Ca2AgN (calcium silver nitride) (No. 63); PET-OMAD-S (machine-learned potential); formation energy: -0.67 eV per atom
scandium sulfide (Sc<sub>5</sub>S<sub>2</sub>) (C2/c); r²SCAN; formation energy: -1.16 eV per atom
Fe-Ru-Co-Ni compound Fe<sub>3</sub>RuCoNi<sub>2</sub> (Amm2); PET-OMat-S (machine-learned potential); formation energy: 0.09 eV per atom
calcium silver copper phosphide (Ca<sub>2</sub>AgCu<sub>3</sub>P<sub>4</sub>) (P-4m2); r²SCAN; formation energy: -0.55 eV per atom
Mg-Cu-Ga compound Mg<sub>4</sub>CuGa (C2/c); PBEsol; formation energy: -0.09 eV per atom
Hf2 Se4 Te2 Ti1 (Cm); PET-OMat-S (machine-learned potential) (remark: doubtful: it includes the strain energy of another functional's geometry); formation energy: -1.09 eV per atom
Ca-Cu-Zn-Ag compound Ca<sub>3</sub>Cu<sub>7</sub>ZnAg (R-3m); PET-OMAD-S (machine-learned potential); formation energy: -0.13 eV per atom
Ti2Ni (Fd-3m); rev-vdW-DF2 (remark: doubtful: it includes the strain energy of another functional's geometry); formation energy: -0.28 eV per atom; vs measured: formation enthalpy = -20 kcal/mol, or -0.289 eV/atom (298 K)
NbMoW12Al2 (C2/m); PET-MAD-S 1.6 (machine-learned potential); formation energy: 0.02 eV per atom
tetragonal yttrium digermanate; PBEsol; formation energy: -2.68 eV per atom
Sc5Sb4Bi (Immm); LDA (remark: doubtful: it includes the strain energy of another functional's geometry); formation energy: -0.96 eV per atom
Mg-Sc-Ni compound MgSc<sub>3</sub>Ni<sub>2</sub> (P4/mmm); r2SCAN+rVV10; formation energy: -0.34 eV per atom